| formula | space group | theory | result |
|---|---|---|---|
| LaCsPo$_2$ | R$\bar{3}$m | r2SCAN+rVV10 | computed E$_{gap}$ 1.67 eV |
| Na$_3$VO$_4$·3H$_2$O | R3 | r²SCAN | rate of change of the band gap with pressure 7.7 meV/GPa; computed band gap volume deformation potential -0.36 eV; computed derivative of the smallest direct gap with respect to ln V -0.39 eV; incompressibility K 46.8 GPa |
| IrAuZn | P4/nmm | r²SCAN | DOS at E$_F$ with SOC 0.57 per eV per atom |
| PaHBr2 | R3m | HSE | computed E$_g$ (direct) 0.20 eV |
| HfMgSc$_6$ | P4/mmm | r²SCAN | C$_{11}$ 80.4 GPa; C$_{12}$ 45.6 GPa; C$_{13}$ 46.6 GPa; C$_{33}$ 76.4 GPa; C$_{44}$ 49.5 GPa; C$_{66}$ 48.3 GPa |
| Fe$_3$Cm(BO$_3$)$_4$ | R32 | r2SCAN+U | VB1–VB2 splitting in the spin channel of the VBM 0.15 eV |
| Ta$_{10}$FeBa$_4$O$_{30}$ | Imm2 | r2SCAN+U | E_above_hull 12 meV atom⁻¹; mass per unit volume 7.93 g/cm³; energy of formation including the spin-orbit interaction -3.263 eV per atom |
| IrScAs | P$\bar{6}$2m | r²SCAN | ε′(633 nm) 8.3; imaginary permittivity ε″ at 633 nm 16 |
| CsKSiTeSe2 | P-1 | r2SCAN+rVV10 | avg. Bader vol. (Cs) 39.9 Å³; avg. Bader vol. (K) 23.2 Å³; avg. Bader vol. (Si) 11.5 Å³; avg. Bader vol. (Te) 46.5 Å³; avg. Bader vol. (Se) 45.8 Å³ |
| PdNi$_2$MnN | P4/mmm | r²SCAN | plasma frequency ω$_p$ 4.15 eV; r.m.s. Fermi speed 3.70 ×10⁵ m/s; ρλ 11.4 ×10⁻¹⁶ Ω m²; lowest plasma frequency ω$_p$ 4.04 eV; maximum plasma frequency 4.35 eV; product of resistivity and electron mean free path along the most favourable axis 10.6 ×10⁻¹⁶ Ω m² |
| FeCl$_2$F | Pnna | r2SCAN+U | mean Fe spin magnetic moment including the spin polarization it induces 5 μ_B |
| TbAu3Al7 | R-3c | r²SCAN | DOS at the Fermi level 0.18 per eV per atom |
| AgLaSi$_2$ | Cmcm | r²SCAN | Si 3p orbital occupancy per atom 2.9; silicon 3p band centre (filled states only, Fermi level at zero) -3.47 eV |
| In$_2$CuPd$_4$Sr | R$\bar{3}$m | r²SCAN | spectral width of the hyperbolic regime 0.00 eV; mean ε2 over 800–2500 nm (interband only, no Drude term) 20 |
| Sc$_4$YLiS$_8$ | R3m | r²SCAN | effective mass of holes in the a–b plane 1.3 m_e; hole effective mass along c 2.7 m_e |
| Zn$_3$Pd$_4$Mn | Pmmm | r²SCAN | Mn magnetic moment 4.16 μ_B |
| Rh$_6$USi$_4$ | P$\bar{6}$m2 | r²SCAN | mean ε2 over 800–2500 nm (interband only, no Drude term) 31 |
| Sc$_2$Se$_5$O$_{13}$ | P$\bar{1}$ | r2SCAN+rVV10 | electron band mass 4.60 m_e |
| AlCoFeGe | P4mm | r²SCAN | first-neighbor distance r(Fe–Ge) 2.42 Å; first-neighbor distance r(Co–Ge) 2.45 Å; first-neighbor distance r(Fe–Al) 2.49 Å |
| SnNbTiC | P$\bar{3}$m1 | r²SCAN | computed band gap with SOC 0.00 eV |
| VCaKO$_4$ | Cmcm | r2SCAN shifted to the HSE06 gap | refractive index n (λ → ∞) 1.84; ε$_∞$ 3.38; index of refraction n for 589 nm light 1.88; birefringence in the long-wavelength limit 0.059; birefringence Δn at 589 nm 0.062; reciprocal dispersive power 31 |
| AgRhMg$_2$ | Fm$\bar{3}$m | r²SCAN | avg. Bader vol. (Mg) 5.6 Å³; avg. Bader vol. (Rh) 28.4 Å³; avg. Bader vol. (Ag) 24.7 Å³ |
| Fe$_2$EuCl$_8$ | P2/c | r2SCAN+U+rVV10 | principal EFG component V$_{zz}$ at the Eu site 3.75 ×10²¹ V/m²; Eu-site field-gradient asymmetry parameter 0.24; magnitude of the Eu quadrupole coupling constant 82.0 MHz; maximum europium nuclear quadrupole resonance (NQR) frequency 24.3 MHz; principal EFG component V$_{zz}$ at the Fe site -1.38 ×10²¹ V/m²; Fe-site field-gradient asymmetry parameter 0.63 |
| CaRu2AsP | I4mm | r²SCAN | plasma frequency ω$_p$ 3.96 eV; r.m.s. Fermi speed 6.26 ×10⁵ m/s; ρλ 19.9 ×10⁻¹⁶ Ω m²; lowest plasma frequency ω$_p$ 3.58 eV; maximum plasma frequency 4.61 eV; product of resistivity and electron mean free path along the most favourable axis 15.3 ×10⁻¹⁶ Ω m² |